DFT results

- wurtzite OZn (P63mc), lithium–copper defect pair (Li(i)–Cu(Zn)), defect charge +1, C1 point symmetry: HSE06 at r²SCAN's lattice defect bond length d_Li-O (shortest) 1.870 angstrom